DFT results

Within RPBE on rescaled rev-vdW-DF2 geometries, Co in place of one Ru atom 2.3 Å below the Ru(10-11) surface (remark: the same calculation in rev-vdW-DF2 missed its lab check on pure metals; its moment differs between functionals, so its structure may too; a lower magnetic state may have been missed) is found to have a substitution energy (Co taken from ferromagnetic solid Co, Ru returned to solid Ru) of 0.44 eV.
Within BEEF-vdW on rescaled rev-vdW-DF2 geometries, Pt in place of one Zr atom 4.6 Å below the Si-terminated ZrSi2(021) surface (axes c < a < b, Pt relaxes off the site) (remark: the same calculation in rev-vdW-DF2 missed its lab check on pure metals) is found to have a substitution energy (Pt taken from solid Pt, Zr returned to solid Zr) of 2.78 eV.
Ge in place of one Ti atom 3.1 Å below the Si/Ti-terminated TiSi(210) surface (axes b < c < a, Ge relaxes off the site) was studied in rev-vdW-DF2 (remark: this method missed its lab check on pure metals), where its substitution energy (Ge taken from solid Ge, Ti returned to solid Ti) equals 3.37 eV and its segregation energy (from the like site 5.1 Å deep, negative if this site is favored) equals -0.69 eV.
one substitutional indium atom on the molybdenum sublattice 4.6 Å below the hexagonal MoSi₂(101̄1) surface terminated by silicon was studied in r2SCAN+rVV10 on rescaled rev-vdW-DF2 geometries (remark: the same calculation in rev-vdW-DF2 missed its lab check on pure metals), where its substitution energy (In taken from gaseous InH3 minus 3/2 H2, Mo returned to solid Mo) equals 2.79 eV.
Zr substituting for Cu in amorphous Cu₅₀Ta₅₀ (unweighted average over sites) was studied in RPBE on r2SCAN geometries (remark: not checked against measurements; a learned potential made the glass; only 2 sites gave a value), where its substitution energy (against bulk Zr and bulk Cu) equals 0.59 eV.
Within DFT (r2SCAN), P substituting for Ta in amorphous Ta₅₀Si₂₀N₃₀ (unweighted average over sites) (remark: not checked against measurements; a learned potential made the glass) is found to have a substitution energy (against bulk P and bulk Ta) of 1.78 eV.
substitutional Pd at the Al site 4.3 Å below the Al/Rh-terminated RhAl(110) surface was studied in rev-vdW-DF2 (remark: this method missed its lab check on pure metals), where its substitution energy (Pd taken from solid Pd, Al returned to solid Al) equals 2.50 eV.
a single In_Ti substitution 2.2 Å below the (100) surface of TiN was studied in RPBE on rescaled rev-vdW-DF2 geometries (remark: the same calculation in rev-vdW-DF2 missed its lab check on pure metals), where its substitution energy (In taken from gaseous InH3 minus 3/2 H2, Ti returned to solid Ti) equals 4.47 eV and its segregation energy (from the like site 4.2 Å deep, negative if this site is favored) equals 0.19 eV.
the S_Ru defect 2.1 Å beneath the Al/Ru-terminated (110) surface of RuAl was studied in BEEF-vdW on rescaled rev-vdW-DF2 geometries (remark: the same calculation in rev-vdW-DF2 missed its lab check on pure metals), where its substitution energy (S taken from gaseous H2S minus H2, Ru returned to solid Ru) equals 1.18 eV and its segregation energy (from the like site 4.2 Å deep, negative if this site is favored) equals -0.43 eV.
Na substituting for W in amorphous W₆₄B₂₀N₁₆ (unweighted average over sites) was studied in RPBE on r2SCAN geometries (remark: not checked against measurements; a learned potential made the glass), where its substitution energy (against bulk Na and bulk W) equals 2.65 eV.
H in place of one Rh atom 0.8 Å below the Si-terminated MnP-type RhSi(011) surface (axes b < a < c, H sits at the side of the vacancy, whose formation is included) was studied in BEEF-vdW on rescaled rev-vdW-DF2 geometries (remark: the same calculation in rev-vdW-DF2 missed its lab check on pure metals; metastable, as the impurity lies lower away from the site), where its substitution energy (H taken from gaseous ½ H2, Rh returned to solid Rh) equals 2.42 eV and its segregation energy (from the like site 3.3 Å deep, negative if this site is favored) equals -0.62 eV.
Pt(111) with one top-layer Pt atom replaced by Ir was studied in BEEF-vdW on rescaled rev-vdW-DF2 geometries (remark: the same calculation in rev-vdW-DF2 missed its lab check on pure metals), where its substitution energy (Ir taken from solid Ir, Pt returned to solid Pt) equals 0.66 eV and its segregation energy (from the like site 4.6 Å deep, negative if this site is favored) equals 0.42 eV.
Within RPBE on rescaled rev-vdW-DF2 geometries, Ir in place of one Mo atom 0.7 Å below the stepped Mo(321) surface (remark: the same calculation in rev-vdW-DF2 missed its lab check on pure metals) is found to have a substitution energy (Ir taken from solid Ir, Mo returned to solid Mo) of -0.47 eV and a segregation energy (from the like site 4.0 Å deep, negative if this site is favored) of -0.71 eV.
P substituting for W in amorphous WSi₂ (unweighted average over sites) was studied in RPBE on r2SCAN geometries (remark: not checked against measurements; a learned potential made the glass), where its substitution energy (against bulk P and bulk W) equals 1.31 eV.
the Ir_Co defect 4.1 Å beneath the Al/Co-terminated (110) surface of CoAl was studied in r2SCAN+rVV10 on rescaled rev-vdW-DF2 geometries (remark: the same calculation in rev-vdW-DF2 missed its lab check on pure metals; the slab may have a lower magnetic state), where its substitution energy (Ir taken from solid Ir, Co returned to ferromagnetic solid Co) equals -0.87 eV.
B substituting for one Ni atom 4.0 Å beneath the (111) surface of ferromagnetic Ni was studied in RPBE on rescaled rev-vdW-DF2 geometries (remark: the same calculation in rev-vdW-DF2 missed its lab check on pure metals), where its substitution energy (B taken from gaseous BH3 minus 3/2 H2, Ni returned to ferromagnetic solid Ni) equals -0.02 eV.
Within r2SCAN+rVV10 on rescaled rev-vdW-DF2 geometries, Mg in place of one Si atom 4.6 Å below the Si/Ti-terminated C54-TiSi2(131) surface (axes a < b < c) (remark: the same calculation in rev-vdW-DF2 missed its lab check on pure metals) is found to have a substitution energy (Mg taken from solid Mg, Si returned to solid Si) of 1.60 eV.
Within rev-vdW-DF2, substitutional Rh at a site 1.8 Å below the Ir(100) surface (remark: this method missed its lab check on pure metals; the real surface reconstructs, unlike this one) is found to have a substitution energy (Rh taken from solid Rh, Ir returned to solid Ir) of -0.06 eV and a segregation energy (from the like site 3.8 Å deep, negative if this site is favored) of 0.03 eV.
Sb in place of one Ni atom 0.1 Å below the Ni/Si-terminated NiSi(010) surface (axes b < a < c, Sb relaxes off the site) was studied in BEEF-vdW on rescaled rev-vdW-DF2 geometries (remark: the same calculation in rev-vdW-DF2 missed its lab check on pure metals), where its substitution energy (Sb taken from gaseous SbH3 minus 3/2 H2, Ni returned to ferromagnetic solid Ni) equals -1.10 eV and its segregation energy (from the like site 5.0 Å deep, negative if this site is favored) equals -4.17 eV.
Ti(0001) with one top-layer Ti atom replaced by Sc was studied in r2SCAN+rVV10 on rescaled rev-vdW-DF2 geometries (remark: the same calculation in rev-vdW-DF2 missed its lab check on pure metals; magnetic, but relaxed without spin), where its substitution energy (Sc taken from solid Sc, Ti returned to solid Ti) equals -0.42 eV and its segregation energy (from the like site 4.5 Å deep, negative if this site is favored) equals -0.66 eV.
the Zr_Si defect 3.8 Å beneath the Co/Si-terminated (110) surface of CoSi₂ was studied in RPBE on rescaled rev-vdW-DF2 geometries (remark: the same calculation in rev-vdW-DF2 missed its lab check on pure metals), where its substitution energy (Zr taken from solid Zr, Si returned to solid Si) equals 0.42 eV.
Within RPBE on rescaled rev-vdW-DF2 geometries, Sn in place of one Si atom 2.1 Å below the Sc-terminated ScSi(010) surface (axes c < a < b) (remark: the same calculation in rev-vdW-DF2 missed its lab check on pure metals) is found to have a substitution energy (Sn taken from solid α-Sn, Si returned to solid Si) of 1.01 eV.
P substituting for Cu in amorphous Cu₅₀Zr₅₀ (unweighted average over sites) was studied in RPBE on r2SCAN geometries (remark: not checked against measurements; a learned potential made the glass), where its substitution energy (against bulk P and bulk Cu) equals -2.22 eV.
H occupying a single Si vacancy 3.5 Å below the δ-Ni₂Si(100) surface with Ni termination (axes b < a < c, H sits at the side of the vacancy, whose formation is included) was studied in BEEF-vdW on rescaled rev-vdW-DF2 geometries (remark: the same calculation in rev-vdW-DF2 missed its lab check on pure metals; the clean slab may be magnetic), where its substitution energy (H taken from gaseous ½ H2, Si returned to solid Si) equals 2.12 eV.